Calculated properties

* CsRbLa2O4 in P-6m2: DFT-r2SCAN cell length a 3.751 angstrom, lattice constant c 13.43 angstrom, ρ 5.685 g/cm3, mean nearest-neighbor separation 2.619 angstrom
* cubic RbGaH₄ in F4̄3m, cubic, -0.5% equibiaxial strain in (111): DFT-r2SCAN cell length a 7.534 angstrom, ρ 2.474 g/cm3, mean nearest-neighbor separation 1.839 angstrom, minimum first-shell coordination distance d_min of Rb 3.126 angstrom, distance from rubidium to the furthest atom in its first coordination sphere 3.139 angstrom, (111) out-of-plane strain 0.374 %
* orthorhombic Al₃PAs₂ in Imm2, orthorhombic, +1.5% equibiaxial strain in (001): DFT-r2SCAN cell length a 4.026 angstrom, b-axis lattice constant 12.07 angstrom, lattice constant c 5.522 angstrom, ρ 3.239 g/cm3, mean nearest-neighbor separation 2.413 angstrom, minimum first-shell coordination distance d_min of P 2.385 angstrom
* Li2PbGeS4 in I-42m: DFT-PBEsol cell length a 6.498 angstrom, lattice constant c 7.677 angstrom, ρ 4.323 g/cm3, mean nearest-neighbor separation 2.378 angstrom [experiment: a = 6.522, c = 7.76 Å (tetragonal, 173 K), density = 4.244 g/cm³ (tetragonal, 173 K, calculated from X-ray cell)]